Simulation summary

DD-r2SCANH gives NaTlS (space group P3m1) a calculated energy gap of 2.70 eV.
r2SCAN+D3(BJ)-ATM gives Cs2Li2Cd2Te3Se (space group C2) a cell volume per atom of 32.3 Å3/atom.
r²SCAN gives CrVO4-type indium phosphate (space group Cmcm) (remark: without LO-TO splitting) a highest Γ-point phonon frequency of 1153 cm^-1.
HSE06 gives K2CdZrO4 (space group I-4) (on the lattice of K2CdTiO4) a calculated minimum direct energy gap of 4.888 eV.
HSE06 predicts that Ti4C2PS (space group P-6m2) (remark: doubtful: it includes the strain energy of another functional's geometry) has an E_f of -1.29 eV/atom.
LAK predicts that Ta4As3P5 (space group P1) (remark: doubtful: it includes the strain energy of another functional's geometry) has an E_f of -0.55 eV/atom.
AM05 predicts that PbGeSi6 (space group R3m) has a cell volume per atom of 22.7 Å3/atom.
PET-MAD-S 1.6 (machine-learned potential) predicts that Ca4GeS5 (space group I4) has a polycrystalline shear modulus in the Voigt-Reuss-Hill approximation of 34.95 GPa, a Hill-averaged Young's modulus of 85.72 GPa, a C11 of 113.1 GPa, a C12 of 24.46 GPa, a C13 of 17.30 GPa and a C33 of 125.3 GPa.